First-principles data

Task: estimate the HSE result for Nb3LiNa2O6 (Cm) (remark: doubtful: it includes the strain energy of another functional's geometry).
Answer: energy of mixing from LiNbO2 and NaNbO2 in the R3m structure 20.19 meV/atom